Compound & Symmetry & Method & Average volume per atom [Å3/atom] \\
\hline
Sr2MnNbO6 & Fm-3m, No. 225 & PET-OMat-S (machine-learned potential) & 13.0 \\